DFT results

Formula; Symmetry; Case; Theory; Remark; Result
AuCo2S4; I41/amd, #141; Cu dopant on an Au site, 1 in 4; r2SCAN+rVV10; -; substitutional energy -0.88 eV
Sc4SiPS2 (100); I-4m2, #119; 5.2 Å film; DFT (r2SCAN); -; "⟨dNN⟩ 2.606 Å; slab thickness between the outermost nuclei 3.187 Å; shortest nearest-neighbor distance 2.584 Å"
α-AlTi3C2; -; Cl dopant on a C site, 1 in 16; DFT (PBEsol); -; substitutional energy 1.22 eV
stannite-type SnCoCu2S4; -; Pb dopant on a Cu site, 1 in 8; DFT (PBEsol); -; substitutional energy 1.20 eV
RuCo4Ni; Amm2; (010) surface, 7.5 Å film; hybrid DFT (HSE06); -; "density of states within about 0.2 eV of the Fermi energy 0.283 states/eV per atom; spin polarisation near the Fermi level -28.76 %; highest spin moment of any atom 2.231 Bohr magnetons"
Mg3Ge2; P4/mbm, #127; -; LAK; doubtful: it includes the strain energy of another functional's geometry; ΔHf -0.03 eV/atom
BiPd2Ca2 (100); C2/c, #15; 14.6 Å film; DFT (r2SCAN); -; specific surface energy 0.81 J/m²
ordered Rb0.5K0.5AgTe (11-20); P-3m1, #164; 9.5 Å film; WC; -; ionization potential (IP) 4.20 eV
Bi2S2Se; R-3m, #166; -; r2SCAN+D4; -; conduction-band effective mass 0.20 m_e
AlAg3Au4; P4/mmm, #123; -; DFT (r2SCAN); -; volume per atom 17.1 Å^3/atom
Sc2FeCo3; R-3m; Au substituting for Fe, 1 in 4; BEEF-vdW; -; "density of states within about 0.4 eV of the Fermi energy 1.063 states/eV per atom; spin polarisation near the Fermi level -46.40 %; total spin magnetic moment of the cell 16.01 Bohr magnetons; highest spin moment of any atom 2.180 Bohr magnetons"
YCo4Ni8; C2/m; neutral Y-on-Co antisite, 26-atom cell, from the pure elements; DFT (r2SCAN); -; E_f 2.22 eV
L12 Ir3Ti; -; Ta dopant on a Ti site, 1 in 8; DFT (r2SCAN); -; substitutional energy 0.07 eV
Al2PtCa (11-20); R3m, #160; 10.8 Å film; MS0; -; workfunction 3.87 eV
MnNa2TeO6; R3, #146; Cr dopant on a Mn site, 1 in 4; r2SCAN+rVV10; -; "total spin magnetic moment of the cell 11 Bohr magnetons; highest spin moment of any atom 2.632 Bohr magnetons"
Pd8Nb (100); I4/mmm, #139; 12.4 Å film; DFT (r2SCAN); -; density of states within about 0.2 eV of the Fermi energy 0.835 states/eV per atom
rhombohedral BiBaO3 (11-20); R-3, #148; 12.4 Å film; DFT (r2SCAN); -; electron affinity χ 4.17 eV
Al5Mo; C2/c, #15; -; DFT (LDA); -; density of states within about 0.4 eV of the Fermi energy 0.270 states/eV per atom
HfTa2Nb2C5; C2/m; (010) surface, 9.0 Å film; r2SCAN+SOC; doubtful: it includes the strain energy of another functional's geometry; specific surface energy 1.61 J/m²
K3OBr (100); P4/mbm, #127; 14.5 Å film; HISS; -; ionization potential (IP) 2.60 eV
MoTi; Pmmn, #59; neutral Ti-on-Mo antisite defect (8-fold site), 32-atom cell, Ti-rich; mBEEF; doubtful: it includes the strain energy of another functional's geometry; E_f 0.30 eV
orthorhombic BeSiN2; -; Ge dopant on a Si site, 1 in 8; DFT (PBEsol); -; "calculated maximum gap around the Fermi energy 4.925 eV; calculated energy of the lowest unoccupied state relative to the highest occupied state 4.925 eV"
Pd2Ti; -; (001) slab, about 9 Å thick, with Au for the outermost Pd; DFT (PBEsol); -; "⟨dNN⟩ 2.669 Å; vertical distance between the top and bottom atoms 7.230 Å; nearest-neighbour distance from a substitution site to the rest of the slab 2.749 Å"
MgInAl; P4/nmm; -; DFT (r2SCAN); doubtful; density of states within about 0.4 eV of the Fermi energy 0.440 states/eV per atom
Pt9Mn2Hf; P4/mmm, #123; neutral vacant Mn site, 24-atom cell; PBEsol+DMFT; -; "largest long-lived d-shell local moment in the paramagnetic state 4.161 Bohr magnetons; largest unscreened (instantaneous) d-shell local moment 4.245 Bohr magnetons"
InGaSe2; P3m1; sheet, 3 layers; r2SCAN+D4; doubtful; electron affinity χ 4.26 eV
Ga3V4Ta (100); Immm, #71; 8.5 Å film; DFT (PBEsol); -; specific surface energy 2.25 J/m²
Cr2As; P4/nmm; (100) surface, 7.0 Å film; DFT (r2SCAN); -; magnetization M 1.34 Bohr magnetons per atom
Mo3S3I; R-3, #148; Te dopant on an I site, 1 in 4; DFT (PBEsol); -; density of states within about 0.4 eV of the Fermi energy 0.501 states/eV per atom
La6YSe8; I4/mmm; neutral Y-on-La antisite, 30-atom cell; DFT (r2SCAN); -; "average outward movement of the atoms coordinating the defect site -0.081 Å; maximum host-atom displacement 0.087 Å"
IrKF6 (11-20); R-3m, #166; 11.4 Å film; DFT (LDA); -; workfunction 6.94 eV
VGaO4; Pnc2, #30; -; rSCAN; doubtful: it includes the strain energy of another functional's geometry; ΔHf -2.34 eV/atom